First-principles data

Compound & System & Theory & Remark & Result \\
\hline
a free-standing (111) film of 8 cation layers cut from monoclinic (P21/c) ZrO2 & with 4 H2O taken up on each face per 49 Å² cell & one-shot HSE06 on r2SCAN+rVV10 orbitals and geometries & the same calculation in r2SCAN+rVV10 missed its lab check & surface energy (mean of both faces, relative to the crystal and free H2O at 0 K) -0.07 J/m^2; reaction energy per H₂O taken up by the bare film (negative if exothermic) -1.013 eV \\
freestanding (001)-oriented tetragonal Hf₀.₅Zr₀.₅O₂ (P42/nmc) thin film with a thickness of 2 cation layers & uncapped and unpassivated, fixed symmetry, Hf and Zr on alternating atomic planes, hkl referred to a 3.6 × 3.6 × 5.2 Å cell & HSE06 on r2SCAN+rVV10 geometries & not checked against measurements; keeps its phase only while its symmetry is held & surface energy (mean of both faces) 1.18 J/m^2; relative energy ΔE referenced to monoclinic P21/c bulk 1069.0 meV per cation; magnitude of the vacuum-level offset between the two faces 0.00 eV \\
m-HfO₂ (1̄01) slab in vacuum (P21/c, 8 cation layers) & 1×2 surface cell, no adsorbates & r2SCAN on r2SCAN+rVV10 geometries & not checked against measurements & surface energy (mean of both faces) 1.62 J/m^2; relative energy ΔE referenced to monoclinic P21/c bulk 437.8 meV per cation; magnitude of the vacuum-level offset between the two faces 0.00 eV \\